* Pd substituting for Zr in amorphous Ru50Zr50, averaged over the different sites: r2SCAN (remark: not checked against measurements; a learned potential made the glass; some hops end in hardly any well; only 1 site gave a value; sites were chosen for an easy hop of the host's atom) hopping barrier to a neighbouring vacant Zr site 0.39 eV